First-principles data

When NiPtO3 in R-3 is calculated with r2SCAN+U, the E(VB) − E(VB−1) in the spin channel of the valence-band maximum is 0.00 eV.
When rhombohedral PaOI in R-3m, #166 is calculated with r2SCAN+rVV10, the E(VB) − E(VB−1) in the spin channel of the valence-band maximum is 0.00 eV.
We ran r2SCAN+rVV10 on CsAgOsBr6 in P312 and found that its E(VB) − E(VB−1) in the spin channel of the valence-band maximum is 0.28 eV.
When monoclinic MnI2O6 in P2_1, #4 is calculated with r2SCAN, the E(VB) − E(VB−1) in the spin channel of the valence-band maximum is 0.06 eV.
When monoclinic NpPb2NaTe4 in P2/m, #10 is calculated with r2SCAN+rVV10, the E(VB) − E(VB−1) in the spin channel of the valence-band maximum is 0.16 eV.
When monoclinic Fe4Cs7Te8 in Cc, #9 is calculated with r2SCAN+rVV10, the E(VB) − E(VB−1) in the spin channel of the valence-band maximum is 0.01 eV.
We ran r2SCAN+U+rVV10 on trigonal Mn2TlRbBr8 in P-3, #147 and found that its E(VB) − E(VB−1) in the spin channel of the valence-band maximum is 0.01 eV.
We ran r2SCAN+rVV10 on orthorhombic PuAuCsSe3 in Cmcm, #63 and found that its E(VB) − E(VB−1) in the spin channel of the valence-band maximum is 0.13 eV.
We ran r2SCAN+U on FeNbO4 in C2/m and found that its E(VB) − E(VB−1) in the spin channel of the valence-band maximum is 0.10 eV.
When tetragonal RhFeTeO6 in P4_2nm, #102 is calculated with r2SCAN+U, the E(VB) − E(VB−1) in the spin channel of the valence-band maximum is 0.00 eV.
We ran r2SCAN on NaNp5S8 in I-4 and found that its E(VB) − E(VB−1) in the spin channel of the valence-band maximum is 0.04 eV.
We ran r2SCAN+rVV10 on monoclinic Np2HgBr8 in C2/m, #12 and found that its E(VB) − E(VB−1) in the spin channel of the valence-band maximum is 0.10 eV.
When trigonal Ce2O2Se in P-3m1, #164 is calculated with r2SCAN, the E(VB) − E(VB−1) in the spin channel of the valence-band maximum is 0.00 eV.
We ran r2SCAN on monoclinic VCr2S4 in Cm, #8 and found that its E(VB) − E(VB−1) in the spin channel of the valence-band maximum is 0.10 eV.
When RaFeBr4 in I4122 is calculated with r2SCAN+U+rVV10, the E(VB) − E(VB−1) in the spin channel of the valence-band maximum is 0.77 eV.
We ran r2SCAN+U on MnTa2O6 in Pbcn and found that its E(VB) − E(VB−1) in the spin channel of the valence-band maximum is 0.00 eV.